Calculated properties

Fe$_6$Ga$_2$B in P-62m, (10-10) surface, Fe termination above Ga by r²SCAN -> change in distance of the outermost Fe atoms from the slab midplane on relaxation -0.10 Å
MnAuSb in F-43m, (110) surface, MnAuSb termination above MnAuSb by r²SCAN -> change in distance of the outermost Mn atoms from the slab midplane on relaxation -0.57 Å, change in distance of the outermost Au atoms from the slab midplane on relaxation -0.10 Å, change in distance of the outermost Sb atoms from the slab midplane on relaxation 0.30 Å
C$_6$H$_6$O$_4$ in P2$_1$/m, (10-1) surface, O (out of CO$_2$) termination above O, H, CO (out of CO$_2$) and C$_2$H by r2SCAN+rVV10 -> change in distance of the outermost O atoms from the slab midplane on relaxation -0.04 Å
BaPO$_3$F in P2$_1$/c, (110) surface, F termination above O and O by r²SCAN -> change in distance of the outermost F atoms from the slab midplane on relaxation 0.11 Å
YCu$_2$Sn$_2$ in P4/nmm, (102) surface, Cu termination above Y by r²SCAN -> change in distance of the outermost Cu atoms from the slab midplane on relaxation -0.87 Å
BaCuS$_3$ in P2$_1$, (100) surface, S termination above Ba by r2SCAN+rVV10 -> change in distance of the outermost S atoms from the slab midplane on relaxation -0.03 Å
Hg$_5$O$_4$Cl$_2$ in Ibam, (010) surface, a half layer of Hg termination above Cl by r²SCAN -> change in distance of the outermost Hg atoms from the slab midplane on relaxation -0.80 Å
FeAl in P4/mmm, (110) surface, FeAl termination above FeAl by r²SCAN -> change in distance of the outermost Fe atoms from the slab midplane on relaxation -0.09 Å, change in distance of the outermost Al atoms from the slab midplane on relaxation 0.19 Å
CaMo$_6$S$_8$ in R-3, (10-11) surface, a half layer of Ca termination above S by r²SCAN -> change in distance of the outermost Ca atoms from the slab midplane on relaxation -1.20 Å
CsCl-type LaCd in Pm-3m, (111) surface, ending in half a plane of Cd over La by r²SCAN -> change in distance of the outermost Cd atoms from the slab midplane on relaxation -0.37 Å
Y$_4$GaCBi in Cmcm, (010) surface, Y termination above Y and Bi by r²SCAN -> change in distance of the outermost Y atoms from the slab midplane on relaxation -0.21 Å
K$_2$Hg$_7$ in P-3m1, (10-10) surface, a half layer of Hg termination above 2 Hg by r²SCAN -> change in distance of the outermost Hg atoms from the slab midplane on relaxation -0.18 Å
Ho$_2$AlSi$_2$ in Immm, (011) surface, a half layer of Al termination above HoSi by r²SCAN -> change in distance of the outermost Al atoms from the slab midplane on relaxation -0.32 Å
KZnPO$_4$ in Pna2$_1$, (100) surface, a half layer of K termination above O, Zn, PO, 2 O, 2 O, PO, Zn, O, 2 K and O by r²SCAN -> change in distance of the outermost K atoms from the slab midplane on relaxation -0.25 Å
SrSeO$_3$ in P2$_1$/m, (10-1) surface, Se termination above 2 O by r²SCAN -> change in distance of the outermost Se atoms from the slab midplane on relaxation 0.11 Å
Pd$_5$S$_2$ in C2/c, (20-1) surface, S termination above Pd by r²SCAN -> change in distance of the outermost S atoms from the slab midplane on relaxation 0.04 Å